DFT results

Within hybrid DFT (HSE06), interstitial H (charge 0; as H on metal; nearest metals Zn at 1.6 Å, Ga at 2.5 Å, Zn at 2.8 Å, Ga at 3.0 Å and In at 3.2 Å) in In-Ga-Zn oxide (amorphous, 1:3:2 metal atomic ratio) (remark: not checked against measurements; a learned potential made the glass; the structure isn't a minimum in HSE06) is found to have an energy relative to the mean of the two neighbouring charge states (positive if this form is never stable, counting only the hydride at -1) of 2.03 eV.

An O vacancy with one H 2.4 Å away (charge 0; as H on metal; the missing O was bonded to 2 In and 2 Zn; the metals nearest to the vacant site are In at 1.8 Å, In at 2.0 Å, In at 2.5 Å, Zn at 2.5 Å and Zn at 2.8 Å) in In-Ga-Zn oxide (amorphous, 5:1:6 metal atomic ratio) was studied in hybrid DFT (HSE06) (remark: not checked against measurements; a learned potential made the glass; it may ionize in a larger cell), where its energy relative to the mean of the two neighbouring charge states (positive if this form is never stable) equals 0.95 eV.